We ran HISS+SOC on Ge2Ir in P6/mmm, no. 191 and found that its density of states within about 0.2 eV of the Fermi level is 0.542 states/eV per atom and its energy relative to the Fm-3m structure is 982.3 meV/atom.

We ran HSE06+D3 on xenon (Xe) in P6_3/mmc, no. 194 (under 4.5 GPa) and found that its volume is 42 Å³/atom.

We ran r2SCAN meta-GGA on GaMgTiZn in Pmmm, no. 47 (remark: without LO-TO splitting) and found that its highest zone-center phonon is 327 cm-1.

When AuSr2 in I4/mcm, no. 140 is calculated with r2SCAN meta-GGA, the lattice constant a is 7.655 Å, the lattice constant c is 7.356 Å, the density is 5.734 g/cm³ and the mean distance to the nearest neighbour is 3.339 Å.

When CuAuAg4 in C2/m is calculated with HSE06 hybrid DFT, the density of states within about 0.4 eV of the Fermi level is 0.225 states/eV per atom.

We ran r2SCAN meta-GGA on CsInO2 in R-3m (on the lattice of RbInO2) and found that its mean distance to the nearest neighbour is 2.379 Å and its mean distance from the Cs site to its 6 nearest neighbours is 2.880 Å.

When AuInNi2 in P4/mmm, no. 123 (in the unit cell of Pd2AuIn) is calculated with rev-vdW-DF2, the lowest optical phonon at the zone centre (negative if imaginary) is 56.79 cm⁻¹.

We ran SevenNet-0+D3(BJ) (machine-learned potential) on AuBS2 in I-42d and found that its formation energy is -0.2 eV/atom.

We ran GW (G₀W₀@r2SCAN) on HgLi2SeSnTe3 in Cm, no. 8 and found that its calculated smallest direct gap is 1.520 eV.

We ran HSE06 hybrid DFT on calcium tetrafluoroberyllate (CaBeF4) in I4_1/a, no. 88 and found that its volume is 11 Å³/atom.

We ran r2SCAN meta-GGA on FeNbTi in Imma, no. 74 and found that its density is 7.122 g/cm³, its mean distance to the nearest neighbour is 2.528 Å, its lattice constant a is 5.196 Å, its lattice constant b is 5.483 Å, its lattice constant c is 6.436 Å and its mean distance from the Ti site to its 16 nearest neighbours is 3.019 Å.

We ran DD-RSH-CAM on InS3Si in P-31m, no. 162 and found that its calculated smallest direct gap is 3.419 eV.

We ran r2SCAN meta-GGA on Bi2O2Te in I4/mmm (-1.6% biaxial strain in the (001) plane) and found that its lowest optical phonon at the zone centre (negative if imaginary) is 42.45 cm⁻¹.

When Ni3Sn in P63/mmc (+2.4% uniaxial strain along [1-100], other dimensions held) is calculated with DFT (PBEsol), the density of states within about 0.2 eV of the Fermi level is 0.627 states/eV per atom, the energy relative to the unstrained cell is 6.370 meV/atom and the uniaxial stress, positive in tension is 6.546 GPa.

We ran optB88-vdW on MoV5 in P-3m1, no. 164 and found that its volume is 14 Å³/atom.

When AlRhZn2 in I-4m2, no. 119 is calculated with HSE06 hybrid DFT, the elastic constant C13 is 92.50 GPa, the elastic constant C33 is 236.8 GPa, the elastic constant C44 is 84.00 GPa and the Poisson's ratio (Hill average) is 0.312.

When Ir7Ru in P-6m2, no. 187 is calculated with revTPSS (remark: doubtful: it includes the strain energy of another functional's geometry), the energy of mixing from Ru and Ir in the P63/mmc structure is -29.20 meV/atom.

We ran HSE06 hybrid DFT on CaGePdSi2 in I4mm, no. 107 and found that its volume is 18 Å³/atom.

When TeV3 in Pm-3n, no. 223 is calculated with MS-PBEl, the formation energy is -0.2 eV/atom.

When hexagonal Sb2Te (uniaxial [1-100] strain of -0.8%) is calculated with HSE06+D3(BJ), the density of states within about 0.2 eV of the Fermi level is 0.076 states/eV per atom, the energy relative to the unstrained cell is 0.344 meV/atom and the uniaxial stress, positive in tension is -0.413 GPa.

We ran DFT (PBEsol) on LiCdBi in F-43m and found that its volume is 26 Å³/atom.

When ordered Ga0.125Al0.875N in Cmmm, no. 65 ((001) biaxial strain, ε = +2%) is calculated with MS-PBEl, the calculated smallest direct gap is 3.844 eV.

When Cu2Sb in Fm-3m is calculated with LAK, the formation energy is 0.1 eV/atom. In the lab, Cu2Sb (P4/nmm) shows a formation enthalpy of -11.7 kJ/mol (298 K).

When Ruddlesden-Popper Ba2ZrO4 in I4/mmm (-3% biaxial strain in the (001) plane) is calculated with rVV10, the energy relative to the unstrained cell is 25.18 meV/atom and the mean in-plane stress, positive in tension is -8.151 GPa.